First-principles data

According to r2SCAN+rVV10//rev-vdW-DF2, Ru(CH2CHCH2)2(a) → Ru(CH2CHCH2)(CH2CCH2)(a) + H(a) on the Ru(0001) facet (remark: the same calculation in rev-vdW-DF2 missed its lab check; the barrier may be far too high, as the path may not begin at the reactant's lowest pose) has a transition-state energy relative to the adsorbed reactant of 0.68 eV.
At the rev-vdW-DF2 level, CH3CCHCC* dissociation into CH3CCH* and C2* on Mo(321) (remark: this method missed its lab check; the barrier may be far too high, as the path may not begin at the reactant's lowest pose) shows a transition-state energy relative to the adsorbed reactant of 0.70 eV.